Computed values

At the r2SCAN+rVV10 level, bis(ethylcyclopentadienyl)ruthenium adsorbed on a full inhibitor layer of hexamethyldisilazane (bound by SiMe3(NHSiMe3) → Si2C6H18N* + ½ H2; 1.7 per nm²), less one molecule per cell, on pristine (100) surface of TiN (1.78 nm² surface unit cell) shows a minimum C(molecule)–Ti(surface) distance of 2.87 Å, a h(Ru) of the precursor above the uppermost heavy atom of the unperturbed layer of -0.3 Å and a Bader net charge of the adsorbate of -0.04 e.